compound; symmetry; theory; remark; magnetic moment [μB per atom]
Co2AlC; P4/mmm; r2SCAN; -; 0.00
tetragonal Co5ZnB2; #140; r2SCAN; the magnetic order is undecided; 0.71
monoclinic Cu2BeSiSeS3; #7; HSE06; -; 0.00
hexagonal RbKAgSeCl; #186; r²SCAN+rVV10; -; 0.00
orthorhombic barium metatantalate (BaTa2O6); #55; r2SCAN; -; 0.00
rhombohedral InGaO3; #161; r2SCAN; -; 0.00
trigonal MgFeIr3Be; #156; r2SCAN; -; 0.00
Ta3VSb12O32; P1; r2SCAN; -; 0.00